[WC] Ge4Hf2O16TiZr in Pmm2, orthorhombic (remark: doubtful: it includes the strain energy of another functional's geometry): E_mix (ref. HfTiGe2O8 and HfZrGe2O8, both Imm2) = 4.410 meV/atom